{"formula": "MgNb₂Rh₃Sb₃", "sg": "Cc", "xc": "r2SCAN meta-GGA", "formation energy per atom [eV atom⁻¹]": -0.71}
{"formula": "Rh₂Pt", "sg": "Pnma", "xc": "r2SCAN meta-GGA", "formation energy per atom [eV atom⁻¹]": -0.02}